Calculated properties

At the r²SCAN level, TmPt5 (Cmmm, No. 65) shows a formation energy of -0.75 eV per atom.